Calculated properties

compound & functional & remark & result \\
\hline
crystalline V/a-Al2O3 gate stack & r²SCAN & a learned potential made the glass & Φ_m,vac (separated metal slab) 4.658 eV; unrelaxed work of separation 3.234 J/m2 \\
GaAsP (P content 6.25%)/GaAsP (P content 25%) heterojunction, pseudomorphic on GaAs(001) & HSE06 + spin-orbit coupling & - & conduction-band offset (GaAs0.75P0.25 minus GaAs0.9375P0.0625) 0.097 eV; valence-band offset (GaAs0.9375P0.0625 minus GaAs0.75P0.25) 0.055 eV; calculated E_g(GaAs0.9375P0.0625) 1.354 eV; calculated E_g(GaAs0.75P0.25) 1.506 eV \\
NiSi2(111)/WSSe monolayer (S side down) & r2SCAN+rVV10 with HSE06 band edges & this method failed a lab check: a barrier's change between two contacts, against spectra & Schottky barrier Φ_n 0.482 eV; Schottky barrier Φ_p 1.448 eV \\
Dy2O3(110) on top of InSe(0001) [P63/mmc] & r2SCAN+rVV10 with HSE06 band edges & 4f levels left out & valence-band offset (Dy2O3 minus InSe) -0.52 eV; conduction-band offset (Dy2O3 minus InSe) 3.85 eV \\